Calculated properties

Within DFT-r2SCAN, cubic silicon carbide in F4̄3m, No. 216 ([100] compression with full transverse and shear relaxation) is found to have an elastic modulus E in the small-strain limit of 350 GPa.